DFT results

gaseous Ir(NH2)F5 | PW6B95-D3(BJ)//ωB97X-D3(BJ) (remark: the doublet is spin-contaminated, so the true gap may be twice this; strong spin-orbit coupling is left out) | energy of the doublet relative to the quartet 12.1 kJ/mol